Calculated properties

formula, space group, method, result
BaMgGa, Pnma, r2SCAN meta-GGA, L* value 77; a* 2; CIELAB yellow-blue coordinate b* -4; C* 4
MnRbP2Se7, P1, r²SCAN+rVV10, site-projected magnetic moment of Mn 3.85 μ_B